According to HSE06, HgSn4S2Te3 (I4/mmm) has a calculated band gap E_g of 0.00 eV. According to PBEsol, Ga7PAs6 (R3m) has a V/N of 22.3 Å³ per atom. According to DD-r2SCANH, Sr2OTe (P4/nmm) has a calculated band gap E_g of 3.41 eV. At the r2SCAN level, intermetallic Ti10Mn8FeRu (I4/mmm) (remark: doubtful) shows a calculated band gap E_g of 0.00 eV. According to r2SCAN+rVV10, GaCl2 (gallium chloride) (Cm) has a hole effective mass (harmonic mean over directions) of 0.835 m0. According to r2SCAN, intermetallic IrNiPd4 (Amm2) (-0.75% (001) biaxial strain) (remark: doubtful: the run may have ended in a false, metastable or unconverged electronic or spin state) has a net magnetic moment μ of 0.53 μB per atom. At the r2SCAN+SOC level, intermetallic BaRh3Zn2 (P6/mmm) (-2.4% (0001) biaxial strain) shows a strain energy E_s of 13.80 meV/atom and a direction-averaged in-plane stress σ_ip (positive for tension) of -5.328 GPa. At the vdW-DF-cx level, intermetallic SrMg6Al2 (P4/mmm) (+1.5% (001) biaxial strain) shows a V/N of 24.8 Å³ per atom. According to HSEsol, CH3Br (P21/c) has a calculated band gap E_g of 5.54 eV. At the PBEsol level, intermetallic Nb2Fe3Ni (R-3m) (120° spin configuration) shows a net magnetic moment μ of 0.00 μB per atom. At the MVS level, LaTeSe2O (P4/nmm) (+2.25% biaxial strain in the (001) plane) shows a mean density of states in a window of roughly ±0.2 eV centred on E_F of 0.171 states/eV per atom. At the HSE06 level, Ba3Sc2Cr2As2O5 (I4/mmm) shows a largest atomic spin magnetic moment of 3.594 μB. According to r2SCAN+rVV10, Ti2ZrMoS8 (titanium zirconium molybdenum sulfide) (P2/m) (remark: doubtful) has a polycrystalline shear modulus in the Voigt-Reuss-Hill approximation of 25.12 GPa, a Young's modulus (Voigt–Reuss–Hill average) of 62.04 GPa and a Poisson's ratio (Voigt–Reuss–Hill average) of 0.235. According to PBEsol, Pd2NiSi4 (palladium nickel silicide) (C2/m) (uniaxial [100] strain of +0.8%) (remark: doubtful: it relaxed to a cell whose proportions differ from the given one's by over 8%) has a mean density of states in a window of roughly ±0.2 eV centred on E_F of 0.334 states/eV per atom, a strain energy E_s of 0.245 meV/atom and a uniaxial stress (tension positive) of 0.605 GPa. At the r2SCAN level, mu-Fe7Mo6 shows a mean density of states in a window of roughly ±0.4 eV centred on E_F of 0.936 states/eV per atom, a spin polarization near E_F of -2.90 % and a largest atomic spin magnetic moment of 2.420 μB. At the SevenNet-0 (machine-learned potential) level, a nanosheet of GeSeTe (-0.5% equibiaxial in-plane strain) shows a lowest Γ-point phonon frequency excluding acoustic modes (imaginary reported as negative) of 61.49 1/cm. At the PBEsol level, Tl2MnSiTe4 (I-42m) shows a longitudinal sound speed in the polycrystalline material of 2.517 km/s, an aggregate shear-wave velocity V_S of 1.356 km/s and a θ_D from the mean sound velocity of 146.2 K. At the MS2 level, Lu6TeO12 (R-3) shows a hole effective mass (harmonic mean over directions) of 2.118 m0. At the PBEsol level, Ta2Co3NiSi4 (tantalum cobalt nickel silicide) (P-4m2) shows a Poisson's ratio (Voigt–Reuss–Hill average) of 0.300, a longitudinal sound speed in the polycrystalline material of 6.225 km/s, an aggregate shear-wave velocity V_S of 3.328 km/s and a θ_D from the mean sound velocity of 477.5 K. At the PBEsol+U level, ZnHfO3 (R3c) (remark: doubtful) shows a hole effective mass (harmonic mean over directions) of 1.791 m0. According to rev-vdW-DF2, GeCPb6 (Cmm2) (remark: doubtful) has a mean density of states in a window of roughly ±0.2 eV centred on E_F of 0.347 states/eV per atom. At the r2SCAN level, Sc2Y2GaN5 (scandium yttrium gallium nitride) (R-3m) (at the lattice parameters of Sc2In2GaN5) shows an elastic stiffness c33 of 460.1 GPa, an elastic stiffness c44 of 145.3 GPa, a Poisson's ratio (Voigt–Reuss–Hill average) of 0.269, a longitudinal sound speed in the polycrystalline material of 8.579 km/s, an aggregate shear-wave velocity V_S of 4.819 km/s and a θ_D from the mean sound velocity of 708.1 K. At the MS-B86bl level, intermetallic Au8In (I4/mmm) (remark: doubtful: it includes the strain energy of another functional's geometry) shows a formation energy from the elements of -0.06 eV per atom. At the HSE06 level, intermetallic SrLa3Mg4 (P4/mmm) shows a formation energy from the elements of -0.12 eV per atom.